DFT results

Q: What does r²SCAN+U give for NiMnO3 [Pnna]?
A: The lead of the best altermagnetic order over the best other is -7.2 meV per magnetic atom.

Task: estimate the HSE06 result for rhombohedral MgBeO$_{2}$ (magnesium beryllium oxide) [R-3m].
Answer: theoretical band gap 4.76 eV